Computed values

Q: What does r2SCAN meta-GGA give for La2NiAgZn [P2_1/m]?
A: The width of the hyperbolic frequency range is 0.00 eV and the average interband contribution to Im(ε) in the 800–2500 nm range is 43.

Task: estimate the r2SCAN+U result for NiSbF5 [P-1].
Answer: E_above_hull 85 meV atom⁻¹, D_calc 4.68 g/cm^3 and E_form (SOC) -2.325 eV per atom